CuPt-type In0.5Ga0.5As (11-20) surface, d_slab = 8.4 Å
functional: PBEsol+D3
valence band maximum below the vacuum level: 5.00 eV